Relaxed structures from a DFT study of Sn on Ga's site at the perfect screw dislocation in GaAs (F-43m)

They can include metastable forms and reference structures, such as a clean host or a free molecule. Learned potentials proposed many of the starting structures, and made any amorphous part.

The defect in the dipole's cell (As288Ga287Sn, charge +1), relaxed in r2SCAN:
576
Lattice="21.2493 -19.6576 2.0034 20.655 19.6576 -2.0062 0 0 16.0337" pbc="T T T"
Ga 30.105 10.237 -0.975
As 27.774 9.471 -0.755
Ga 13.839 6.886 -0.677
As 13.843 9.34 -0.746
As 25.461 6.188 -0.561
Ga 16.156 10.177 -0.597
Ga 23.121 10.264 -0.568
As 16.155 12.633 -0.562
Ga 25.429 13.561 -0.594
As 18.509 6.125 -0.505
Ga 20.817 6.968 -0.487
As 20.809 9.423 -0.53
As 23.114 12.72 -0.508
Ga 18.464 13.475 -0.475
Ga 18.537 3.673 -0.361
As 18.441 15.929 -0.329
Ga 20.742 16.785 -0.299
Ga 40.738 0.403 0.021
As 20.666 19.233 -0.035
Ga 5.793 0.483 0.109
As 25.684 -3.669 0.39
Ga 14.122 -2.955 0.38
Sn 30.051 0.55 0.398
As 5.69 2.922 0.383
Ga 35.998 3.613 0.422
Ga 28 -2.855 0.484
As 33.682 2.736 0.589
Ga 8.006 3.693 0.619
As 11.854 -3.883 0.691
As 8.01 6.16 0.734
As 30.403 -6.951 0.842
Ga 11.812 -6.297 0.77
Ga 31.289 6.965 0.903
As 10.335 9.397 0.984
As 31.292 9.419 0.98
As 9.46 -6.967 1.117
Ga 10.33 6.935 1.064
Ga 32.711 -6.156 1.199
As 28.937 6.277 1.227
Ga 12.666 10.169 1.209
As 32.698 -3.663 1.294
As 12.727 2.783 1.329
Ga 28.921 3.864 1.318
Ga 26.612 10.286 1.292
As 15.017 6.09 1.373
As 17.324 9.379 1.424
As 24.294 9.458 1.421
As 26.615 12.745 1.362
Ga 14.982 13.447 1.427
Ga 7.042 -2.767 1.525
Ga 15.03 3.632 1.52
As 21.987 6.159 1.526
Ga 17.33 6.923 1.475
Ga 24.296 7.004 1.451
Ga 19.635 10.218 1.475
As 19.626 12.673 1.524
Ga 21.935 13.516 1.521
As 4.741 -3.638 1.583
Ga 35.035 -2.93 1.58
As 26.65 2.913 1.582
As 10.713 -0.569 1.657
As 19.707 2.852 1.681
Ga 22.006 3.705 1.667
As 21.901 15.968 1.677
As 34.894 -0.483 1.905
Ga 12.946 0.368 1.916
Ga 26.576 0.451 1.899
As 17.5 -0.454 2.023
As 24.322 -0.399 1.988
Ga 2.289 0.44 2.001
Ga 19.79 0.405 1.97
Ga 37.227 0.376 2.001
As 6.96 -0.332 2.093
As 20.012 -16.805 2.288
Ga 22.316 -15.952 2.305
As 22.192 -3.693 2.291
Ga 17.569 -2.904 2.275
Ga 24.491 -2.842 2.331
As 22.286 -13.499 2.442
As 19.921 -6.989 2.442
Ga 22.23 -6.147 2.448
As 15.269 -3.752 2.402
As 37.174 2.816 2.381
Ga 4.537 3.73 2.405
Ga 17.631 -12.742 2.488
Ga 24.598 -12.664 2.517
As 17.621 -10.285 2.54
As 24.593 -10.205 2.548
Ga 19.935 -9.445 2.491
Ga 15.281 -6.205 2.537
As 15.313 -13.582 2.585
As 26.908 -6.909 2.61
As 29.258 -3.635 2.625
Ga 10.612 -2.914 2.61
Ga 26.906 -9.367 2.682
As 9.177 3.011 2.721
Ga 32.5 3.649 2.738
Ga 12.968 -9.473 2.756
As 12.97 -7.026 2.771
Ga 29.24 -6.113 2.791
As 32.477 6.11 2.832
Ga 30.11 10.254 3.038
Ga 9.078 0.607 3.066
As 11.523 6.106 3.136
As 33.92 -7.035 3.197
Ga 8.289 -6.098 3.186
Ga 29.958 0.669 3.231
Ga 11.525 3.638 3.229
As 30.131 3.069 3.279
Ga 13.841 6.914 3.335
Ga 27.768 7.028 3.286
As 13.832 9.376 3.265
As 27.779 9.478 3.273
As 8.315 -3.629 3.36
Ga 31.556 -2.938 3.363
Ga 16.152 10.188 3.41
Ga 23.118 10.256 3.442
As 16.145 12.645 3.445
Ga 25.426 13.552 3.407
As 18.502 6.113 3.503
As 25.461 6.193 3.451
Ga 20.811 6.96 3.52
As 20.806 9.415 3.477
As 23.113 12.71 3.498
Ga 18.457 13.484 3.535
As 36.223 -3.755 3.565
Ga 3.546 -2.832 3.646
As 16.216 2.809 3.584
Ga 18.525 3.658 3.649
Ga 25.474 3.742 3.576
Ga 38.526 -2.906 3.692
As 23.177 2.891 3.691
As 18.429 15.939 3.682
Ga 20.731 16.792 3.714
As 38.461 -0.454 3.942
As 27.839 -0.359 3.903
As 3.39 -0.394 3.987
As 20.951 -0.424 4
Ga 16.262 0.371 3.966
Ga 23.221 0.444 3.974
Ga 40.755 0.404 3.996
As 20.641 19.24 3.989
As 13.936 -0.483 4.067
Ga 5.657 0.439 4.073
Ga 33.912 0.388 4.055
As 23.484 -16.771 4.285
Ga 18.834 -15.997 4.323
As 18.734 -3.728 4.294
Ga 21.032 -2.873 4.266
Ga 18.76 -6.181 4.441
As 25.684 -3.644 4.4
Ga 14.078 -2.927 4.388
As 31.693 -0.593 4.367
As 5.712 2.907 4.393
As 18.803 -13.541 4.471
As 25.763 -13.475 4.528
Ga 21.117 -12.697 4.455
As 21.105 -10.241 4.498
Ga 23.42 -9.402 4.536
As 16.452 -7.022 4.527
As 23.408 -6.944 4.477
Ga 27.992 -2.805 4.478
Ga 35.996 3.639 4.45
Ga 14.152 -12.759 4.637
Ga 16.459 -9.476 4.562
Ga 25.722 -6.106 4.57
As 33.687 2.793 4.643
Ga 28.077 -12.658 4.7
As 14.146 -10.309 4.709
As 28.076 -10.205 4.708
As 11.745 -3.662 4.677
Ga 7.999 3.83 4.68
Ga 11.76 -6.145 4.771
As 7.989 6.252 4.758
Ga 30.402 -9.432 4.938
As 30.411 -6.975 4.857
Ga 31.283 6.947 4.908
As 10.34 9.408 4.995
As 31.288 9.405 4.983
As 9.451 -6.943 5.135
Ga 10.335 6.949 5.071
Ga 32.764 -6.308 5.198
As 28.955 6.188 5.248
As 32.808 -3.889 5.28
Ga 12.666 10.176 5.251
Ga 26.598 10.298 5.302
As 12.72 2.733 5.367
Ga 28.932 3.734 5.387
As 15.012 6.071 5.377
As 17.323 9.375 5.427
As 24.289 9.453 5.431
As 26.598 12.746 5.375
Ga 14.983 13.443 5.449
Ga 7.062 -2.81 5.499
Ga 15.027 3.607 5.535
As 21.981 6.16 5.534
Ga 17.325 6.916 5.483
Ga 24.289 6.998 5.463
Ga 19.636 10.217 5.481
As 19.63 12.674 5.527
Ga 21.942 13.52 5.525
As 4.747 -3.654 5.582
Ga 35.08 -2.956 5.586
As 26.629 2.928 5.596
Ga 9.043 0.554 5.671
As 19.705 2.852 5.686
Ga 22.005 3.708 5.673
As 21.914 15.976 5.677
As 35.146 -0.504 5.927
Ga 19.772 0.403 5.948
Ga 26.702 0.492 5.894
As 17.494 -0.461 5.971
As 6.835 -0.39 6.023
As 24.413 -0.383 5.995
Ga 2.282 0.44 6.045
Ga 37.39 0.38 6.012
Ga 12.851 0.328 6.131
As 20.011 -16.808 6.291
Ga 22.314 -15.959 6.307
As 22.204 -3.684 6.307
Ga 17.558 -2.909 6.269
As 22.288 -13.505 6.449
As 15.261 -3.762 6.383
Ga 24.504 -2.827 6.35
As 37.201 2.813 6.383
Ga 4.534 3.728 6.387
Ga 17.635 -12.731 6.5
Ga 24.6 -12.665 6.526
Ga 19.938 -9.438 6.503
As 19.926 -6.982 6.456
Ga 15.277 -6.214 6.532
Ga 22.237 -6.14 6.46
As 15.319 -13.564 6.608
As 17.625 -10.276 6.554
As 24.589 -10.211 6.555
As 26.898 -6.933 6.612
As 29.226 -3.664 6.605
Ga 12.963 -9.48 6.73
Ga 26.907 -9.392 6.684
As 12.959 -7.027 6.718
As 9.172 2.867 6.653
Ga 29.219 -6.126 6.788
Ga 10.61 -3.015 6.824
Ga 32.434 3.652 6.785
As 32.461 6.112 6.849
As 31.66 -0.604 6.932
Ga 30.105 10.238 7.045
As 10.697 -0.591 7.083
As 11.508 6.098 7.139
Ga 8.267 -6.105 7.208
Ga 31.567 -3.034 7.17
Ga 11.48 3.636 7.205
As 33.916 -7.028 7.266
As 30.124 2.878 7.339
Ga 13.839 6.884 7.34
Ga 27.762 7.035 7.262
As 13.844 9.338 7.269
As 27.772 9.477 7.265
As 8.272 -3.649 7.401
Ga 16.156 10.176 7.419
Ga 23.121 10.265 7.45
Ga 25.428 13.563 7.424
As 18.508 6.125 7.512
As 25.459 6.188 7.458
Ga 20.816 6.968 7.531
As 20.808 9.423 7.487
As 16.156 12.632 7.453
As 23.113 12.721 7.509
Ga 18.465 13.475 7.541
As 36.219 -3.761 7.6
Ga 3.563 -2.824 7.646
As 16.239 2.816 7.6
Ga 25.469 3.736 7.61
Ga 38.52 -2.908 7.715
As 23.168 2.891 7.698
Ga 18.536 3.673 7.657
As 18.443 15.929 7.687
Ga 20.743 16.784 7.717
Ga 33.821 0.333 7.854
As 38.46 -0.461 8.01
As 3.49 -0.381 7.999
As 20.923 -0.42 7.994
As 27.778 -0.393 7.967
Ga 16.425 0.381 7.97
Ga 23.212 0.442 7.95
Ga 40.741 0.404 8.035
As 20.67 19.233 7.979
As 14.186 -0.505 8.055
Ga 5.793 0.483 8.126
As 23.477 -16.768 8.296
Ga 18.845 -15.987 8.333
As 18.719 -3.721 8.299
Ga 21.019 -2.868 8.269
Ga 29.983 0.561 8.304
Ga 18.751 -6.176 8.448
As 25.694 -3.66 8.409
Ga 14.122 -2.955 8.397
As 5.69 2.922 8.4
Ga 35.987 3.612 8.441
As 18.811 -13.536 8.478
As 25.765 -13.474 8.539
Ga 21.122 -12.696 8.461
As 21.109 -10.242 8.505
Ga 23.421 -9.405 8.545
As 16.44 -7.015 8.537
As 23.409 -6.949 8.487
Ga 28.005 -2.816 8.497
Ga 16.449 -9.471 8.572
Ga 25.722 -6.116 8.576
As 33.677 2.736 8.613
Ga 8.006 3.693 8.636
Ga 14.135 -12.743 8.651
Ga 28.073 -12.636 8.744
As 14.126 -10.282 8.718
As 28.076 -10.186 8.733
As 11.854 -3.882 8.708
Ga 11.812 -6.297 8.787
As 8.01 6.159 8.75
Ga 30.409 -9.42 8.95
As 30.405 -6.954 8.859
Ga 31.285 6.963 8.92
As 10.336 9.396 9.001
As 31.291 9.418 8.997
As 9.46 -6.966 9.135
Ga 10.33 6.934 9.081
Ga 32.715 -6.164 9.215
As 28.939 6.26 9.237
Ga 12.668 10.164 9.226
As 32.708 -3.679 9.306
As 12.727 2.783 9.346
Ga 28.944 3.84 9.313
Ga 26.611 10.289 9.311
As 15.017 6.09 9.391
As 17.323 9.379 9.442
As 24.293 9.46 9.438
As 26.615 12.747 9.38
Ga 14.984 13.444 9.443
Ga 7.042 -2.766 9.542
Ga 15.029 3.632 9.537
As 21.986 6.16 9.543
Ga 17.33 6.923 9.493
Ga 24.295 7.006 9.468
Ga 19.635 10.219 9.492
As 19.625 12.673 9.542
Ga 21.934 13.516 9.538
As 4.74 -3.637 9.6
Ga 35.04 -2.931 9.595
As 26.659 2.91 9.597
As 10.712 -0.569 9.674
As 19.706 2.852 9.698
Ga 22.004 3.706 9.684
As 21.901 15.968 9.695
As 34.909 -0.484 9.908
Ga 12.946 0.368 9.933
Ga 26.599 0.442 9.915
As 17.498 -0.453 10.041
As 24.335 -0.396 10.001
Ga 2.291 0.44 10.016
Ga 19.787 0.406 9.988
Ga 37.235 0.377 10.012
As 6.959 -0.332 10.11
As 20.012 -16.805 10.304
Ga 22.316 -15.952 10.321
As 22.193 -3.693 10.306
Ga 17.568 -2.904 10.292
Ga 24.491 -2.837 10.345
As 15.269 -3.752 10.419
As 37.176 2.816 10.395
Ga 4.538 3.73 10.422
As 22.286 -13.498 10.459
Ga 17.63 -12.742 10.505
Ga 24.598 -12.663 10.533
Ga 19.934 -9.445 10.508
As 19.921 -6.989 10.459
Ga 22.23 -6.146 10.464
As 15.312 -13.583 10.603
As 17.62 -10.285 10.557
As 24.593 -10.205 10.564
As 26.909 -6.909 10.625
Ga 15.28 -6.205 10.554
As 29.265 -3.635 10.63
Ga 10.612 -2.914 10.627
Ga 26.906 -9.366 10.698
As 9.177 3.012 10.738
Ga 32.481 3.646 10.75
Ga 12.967 -9.474 10.773
As 12.969 -7.026 10.788
Ga 29.239 -6.107 10.803
As 32.479 6.108 10.847
Ga 30.021 0.611 10.905
Ga 9.077 0.607 11.083
Ga 30.11 10.254 11.054
As 33.923 -7.042 11.213
Ga 8.289 -6.097 11.204
Ga 11.525 3.638 11.247
As 11.523 6.106 11.153
As 30.132 3.011 11.263
Ga 27.774 7.022 11.291
As 13.832 9.376 11.284
As 27.781 9.474 11.286
As 8.315 -3.628 11.377
Ga 31.568 -2.937 11.36
Ga 13.841 6.914 11.353
Ga 16.152 10.188 11.428
Ga 25.425 13.552 11.425
As 18.501 6.114 11.52
As 25.463 6.196 11.465
Ga 20.811 6.961 11.537
As 20.806 9.416 11.495
Ga 23.118 10.257 11.459
As 16.145 12.645 11.463
As 23.112 12.711 11.515
As 36.227 -3.758 11.58
As 16.216 2.81 11.601
Ga 25.476 3.744 11.576
Ga 18.456 13.484 11.553
Ga 38.529 -2.907 11.708
Ga 3.546 -2.832 11.663
As 23.179 2.893 11.706
Ga 18.524 3.659 11.666
As 18.428 15.939 11.701
Ga 20.73 16.792 11.732
As 27.914 -0.339 11.889
As 38.471 -0.454 11.952
As 3.389 -0.393 12.005
As 20.953 -0.423 12.015
Ga 16.261 0.372 11.984
Ga 23.225 0.444 11.981
Ga 40.762 0.404 12.011
As 20.641 19.24 12.008
As 13.935 -0.483 12.085
Ga 5.656 0.439 12.09
Ga 33.921 0.371 12.051
As 23.485 -16.77 12.301
Ga 18.834 -15.996 12.339
As 18.735 -3.727 12.31
Ga 21.032 -2.872 12.281
As 31.683 -0.577 12.267
As 25.689 -3.642 12.41
Ga 14.078 -2.927 12.405
As 5.712 2.907 12.41
As 18.804 -13.541 12.487
As 25.763 -13.474 12.544
Ga 21.117 -12.697 12.472
As 21.106 -10.24 12.514
As 16.453 -7.021 12.544
As 23.41 -6.943 12.493
Ga 18.761 -6.181 12.457
Ga 27.989 -2.775 12.463
Ga 35.997 3.638 12.463
Ga 16.459 -9.475 12.578
Ga 23.421 -9.401 12.552
Ga 25.724 -6.104 12.583
As 33.691 2.785 12.643
Ga 14.15 -12.758 12.653
Ga 28.077 -12.658 12.716
As 14.147 -10.308 12.726
As 28.076 -10.205 12.724
As 11.745 -3.662 12.694
Ga 8 3.831 12.697
Ga 11.76 -6.145 12.788
As 7.989 6.253 12.774
As 30.411 -6.973 12.87
Ga 31.285 6.947 12.915
Ga 30.402 -9.43 12.954
As 10.339 9.41 13.011
As 31.288 9.405 12.998
Ga 10.334 6.951 13.087
As 9.451 -6.942 13.152
Ga 32.765 -6.312 13.211
As 32.81 -3.895 13.284
Ga 28.935 3.717 13.332
As 28.96 6.178 13.254
Ga 12.665 10.179 13.269
Ga 26.6 10.294 13.316
As 12.72 2.733 13.385
As 15.012 6.072 13.395
As 17.322 9.375 13.445
As 24.29 9.453 13.447
As 26.599 12.744 13.391
Ga 7.062 -2.81 13.516
Ga 17.325 6.916 13.5
Ga 24.29 6.999 13.476
Ga 19.636 10.218 13.498
As 19.63 12.675 13.544
Ga 14.982 13.443 13.467
Ga 21.941 13.521 13.543
As 4.747 -3.654 13.6
Ga 35.081 -2.964 13.6
As 26.632 2.934 13.601
Ga 15.027 3.607 13.553
As 21.982 6.16 13.55
Ga 9.042 0.554 13.689
As 19.707 2.852 13.703
Ga 22.006 3.709 13.686
As 21.913 15.976 13.695
Ga 26.714 0.497 13.837
As 35.167 -0.508 13.925
As 17.495 -0.461 13.987
As 6.834 -0.389 14.04
As 24.425 -0.381 14.001
Ga 19.774 0.403 13.963
Ga 37.407 0.38 14.021
Ga 12.85 0.328 14.148
Ga 2.282 0.44 14.064
As 20.013 -16.807 14.307
Ga 22.316 -15.958 14.323
As 22.205 -3.683 14.321
Ga 17.559 -2.908 14.286
As 15.262 -3.761 14.4
Ga 24.506 -2.827 14.356
As 37.205 2.812 14.395
Ga 4.534 3.729 14.404
As 22.289 -13.504 14.465
Ga 17.636 -12.731 14.516
Ga 24.601 -12.664 14.542
Ga 19.939 -9.437 14.519
As 19.927 -6.981 14.472
Ga 15.278 -6.214 14.549
Ga 22.238 -6.14 14.475
As 15.321 -13.565 14.622
As 17.625 -10.275 14.571
As 24.59 -10.21 14.571
As 26.899 -6.932 14.627
As 29.22 -3.66 14.609
Ga 12.963 -9.479 14.746
Ga 26.908 -9.391 14.699
As 12.96 -7.026 14.735
As 9.172 2.867 14.67
Ga 29.22 -6.123 14.801
Ga 10.61 -3.015 14.841
As 31.747 -0.637 14.838
Ga 32.479 3.666 14.777
As 32.466 6.123 14.861
As 10.697 -0.591 15.1
Ga 8.267 -6.105 15.225
Ga 31.562 -3.058 15.173
Ga 11.48 3.637 15.221
As 11.508 6.099 15.156
As 33.914 -7.024 15.284
As 30.132 2.98 15.346
Ga 27.765 7.027 15.269
As 8.272 -3.65 15.417
As 36.216 -3.76 15.619
As 16.24 2.816 15.617
Ga 25.47 3.737 15.616
Ga 38.517 -2.908 15.733
Ga 3.562 -2.824 15.664
As 23.17 2.891 15.712
Ga 33.869 0.341 15.856
As 38.455 -0.46 16.03
As 3.489 -0.381 16.018
As 20.928 -0.419 16.008
As 27.697 -0.434 15.966
Ga 16.426 0.38 15.987
Ga 23.218 0.442 15.958
As 14.186 -0.505 16.072
As 23.477 -16.767 16.314
Ga 18.849 -15.986 16.348
As 18.721 -3.72 16.315
Ga 21.021 -2.868 16.285
As 18.812 -13.536 16.494
Ga 21.123 -12.696 16.478
As 21.108 -10.243 16.522
As 23.406 -6.952 16.504
Ga 18.752 -6.176 16.465
As 25.766 -13.473 16.556
Ga 16.451 -9.469 16.588
Ga 23.421 -9.407 16.561
As 16.441 -7.013 16.553
Ga 25.72 -6.124 16.592
Ga 14.142 -12.737 16.664
As 14.128 -10.278 16.734
As 28.076 -10.184 16.75
Ga 28.073 -12.635 16.761
Ga 30.409 -9.418 16.966
